Computed values

According to DFT-r2SCAN, hcp hafnium ((10-10) biaxial strain, ε = -0.5%) (remark: without LO-TO splitting) has an ω_max(Γ) of 99 1/cm.
At the optB88-vdW level, Ta2ZrN3 (Ima2, No. 46) shows a DOS near EF (about ±0.4 eV) of 0.260 states/eV per atom.
According to DFT-PBEsol, ordered Ga0.5Al0.5BP2 (Amm2, No. 38) ((001) biaxial strain, ε = -2%) has a calculated minimum vertical band gap of 0.610 eV.
At the TM level, NaSnIrH6 (P3m1, No. 156) (using the NaPbIrH6 cell parameters) shows a calculated minimum vertical band gap of 1.851 eV.
According to r²SCAN+D3(BJ), AgAuAl2O4 (P-6m2, No. 187) (ε_[0001] = +3%, uniaxial) has a calculated energy gap of 0.52 eV.
According to DFT-PBEsol, aluminium phosphate (I-4, No. 82) has a Hill shear modulus of 21.21 GPa, a modulus of elasticity (Hill average) of 46.17 GPa, an elastic tensor component C11 of 64.32 GPa, an elastic tensor component C12 of -28.46 GPa and an elastic tensor component C13 of 12.24 GPa. Experimentally, AlPO4 (berlinite, P3121) has a shear modulus of 33 GPa (single crystal, 298 K, isotropic average).
According to PET-MAD-S 1.6 (machine-learned potential), PtPd2Zn (Pmmm, No. 47) has a mean atomic volume of 14.5 A^3/atom.
According to DFT-r2SCAN, CdCu2O3 (Pmmn, No. 59) has a DOS near EF (about ±0.4 eV) of 0.285 states/eV per atom and a highest Γ-point phonon frequency of the simulation cell of 577.0 1/cm.